Simulation summary

With LC-ωPBE, we obtain for neutral H in an interstitial position (H_i) in β-iron(II) sulfate (48-atom supercell) a theoretical HOMO-LUMO energy gap ΔEHL of 5.555 eV, a total spin magnetic moment of the cell of 31 μ_B and a largest local spin magnetic moment μ_spin of 3.567 μ_B.

With DD-r2SCANH, we obtain for a neutral O vacancy (VO) (4-fold site) in CaSn2O5 (calcium tin oxide) (Cmcm) (48-atom supercell) a theoretical HOMO-LUMO energy gap ΔEHL of 2.353 eV.

With HSE06, we obtain for CdHgSeTe (R3m) a theoretical HOMO-LUMO energy gap ΔEHL of 0.128 eV.

Calculations on a neutral As vacancy (site 1 of 3) in Ga5AlP3As3 (P3m1) (36-atom cell) with HSE06 yield a theoretical HOMO-LUMO energy gap ΔEHL of 0.000 eV and a largest local spin magnetic moment μ_spin of 0.127 μ_B.